Computed values

the reaction MoBr2* + H* → MoBr* + HBr* on Mo(111) by harmonic transition-state theory on rev-vdW-DF2 (remark: this method missed its lab check on barriers; probably too high; no saddle, and the path may rise further) → common logarithm of the rate constant of the forward reaction in s⁻¹ per site, at 200 °C and unit coverages -11.3, common logarithm of the rate constant of the forward reaction in s⁻¹ per site, at 300 °C and unit coverages -6.8, common logarithm of the rate constant of the forward reaction in s⁻¹ per site, at 400 °C and unit coverages -3.7, lg(k_rev/s⁻¹) at 300 °C, site-normalised, unit coverages 13.1